Simulation summary

HSE06 predicts that vanadium (V, which isn't a vacancy) on Si's site in diamond cubic Si [Fd-3m] (charge -1, spin 1, about Td symmetry, nucleus: Si with 4 Si at 2.35 to 2.36 Å, 5.95 Å from the atom with the most spin, mean of 12 alike) has a N↑ − N↓ in the atom's Voronoi cell of -0.004 electrons, an integrated s spin density inside the atomic PAW sphere of -0.001 electrons and a p-orbital spin population in the atom's PAW sphere of -0.001 electrons.

HSE06 on r2SCAN geometries predicts that an O atom (bonded to 3 In; to 3 In and 1 Zn without the defect; 2.19 Å from the defect) at an O vacancy (charge +2; the missing O was bonded to 3 In; nearest metals In at 2.1 Å, In at 2.4 Å, In at 2.5 Å, Ga at 3.1 Å and Zn at 3.5 Å) in amorphous mixed oxide of indium, gallium and zinc in the atomic proportions 5:1:3 (remark: such values missed their lab check; a learned potential made the glass) has a nuclear quadrupole coupling constant C_Q of ¹⁷O of 6.67 MHz.

r2SCAN+rVV10//rev-vdW-DF2 predicts that the reaction Ni(CH2CHCH2)Cp(g) + SiH2Cl2(g) → NiSi(s) + 8/5 CpH(g) + 1/5 H2(g) + 2 HCl(g) (remark: this method missed its lab check, putting depositions too far uphill) has a reaction energy without zero-point or thermal corrections of 0.43 eV, a reaction Gibbs energy at 200 °C with all gaseous species at partial pressures of 1 bar of -0.73 eV, a reaction Gibbs energy at 300 °C with all gaseous species at partial pressures of 1 bar of -0.95 eV and a reaction Gibbs energy at 400 °C with all gaseous species at partial pressures of 1 bar of -1.17 eV.

r2SCAN predicts that an O atom (bonded to 2 In, 1 Ga and 1 Zn; 2.83 Å from the defect) at an O vacancy holding two H (charge +2; as one H on metal and a hydroxyl; the missing O was bonded to 2 In and 1 Zn; nearest metals In at 1.9 Å, Zn at 2.3 Å, In at 2.6 Å, Ga at 2.9 Å and Ga at 3.3 Å) in amorphous mixed oxide of indium, gallium and zinc in the atomic proportions 3:2:1 (remark: not checked against measurements; a learned potential made the glass; without the cell's charged background, about 0.2 eV higher per unit of positive charge; with the core hole its sign may differ) has an initial-state O 1s binding energy relative to the average for oxygen in the defect-free film of 0.91 eV and an initial-state O 1s core-level shift (CLS) from the same atom's binding energy in the pristine structure of -0.06 eV.

rev-vdW-DF2//r2SCAN+rVV10 predicts that HfCl4 adsorbed on a full inhibitor layer of iodoethane (bound by EtI → C2H4* + I* + ½ H2; 2.5 per nm²) on Ru (0001), bare (1.57 nm² surface unit cell) (remark: not checked against measurements; the inhibitors move aside, over an unknown barrier) has a molecular adsorption energy (negative if bound) of -0.33 eV.

r2SCAN+rVV10 predicts that the etch step (*O)3SiF + CF4(g) → (*O)2SiF2 + *OCF3 (CF4 breaking the Si-O back bond) on amorphous SiO2 with a surface OH density of 4.1 nm⁻² (reacting Si: initial d(Si-F) = 1.56 Å, d(Si-O) = 1.61, 1.62, 1.63 Å, 1.63 Å bond broken, 1.45 nm² supercell) (remark: one patch of a glass that a learned potential made; one site of one small amorphous model; the surface is metastable, as it has a lower form) has a vibrational zero-point correction to ΔE‡ with respect to the pre-reaction adsorption complex of -0.01 eV, a zero-point energy correction to the TS energy with respect to the isolated reactants of 0.00 eV, a zero-point energy term in the adsorption energy of the pre-reaction complex of 0.01 eV and a zero-point term in the energy of reaction, referenced to the separated reactants of 0.01 eV.

rev-vdW-DF2 gives NbBr4 [C2/m] (remark: on a k-mesh that can miss the band edges) a theoretical Eg of 0.79 eV.

r2SCAN gives an In atom (neighbours O at 2.04, 2.07, 2.16, 2.19 and 2.28 Å; nearest metal In at 3.07 Å; 2.52 Å from the defect) at an O vacancy (charge +1; the missing O was bonded to 2 In and 2 Ga; nearest metals Ga at 1.8 Å, In at 2.5 Å, Ga at 2.6 Å, In at 2.8 Å and Ga at 3.4 Å) in a-In-Ga-O (cation ratio In:Ga = 2:1) (remark: not checked against measurements; a learned potential made the glass; it may ionize in a larger cell; this method's Ga and In couplings were 30 to 70% too small in two measured radicals; the isotropic part lacks core polarization; this form is never the stable one in HSE06) a ¹¹⁵In hyperfine tensor average (Axx + Ayy + Azz)/3 of 215 MHz, a smallest-magnitude principal value of the ¹¹⁵In hyperfine tensor of 201 MHz, an intermediate-magnitude principal value of the ¹¹⁵In hyperfine tensor of 204 MHz and a ¹¹⁵In HFCC (largest-magnitude principal component) of 239 MHz.